Computed values

With LAK on r2SCAN geometries, we obtain for an O atom (bonded to 3 In and 1 Ga; 3.84 Å from the defect) at an O vacancy (charge 0; the missing O was bonded to 3 In; nearest metals In at 1.7 Å, In at 2.1 Å, In at 2.4 Å, Ga at 2.9 Å and Ga at 3.5 Å) in non-crystalline InGaZnO4 formed by cooling at 3 kelvin per picosecond (remark: such values missed their lab check; a learned potential made the glass) an electric quadrupole coupling constant C_Q of the O-17 nucleus of 1.64 MHz.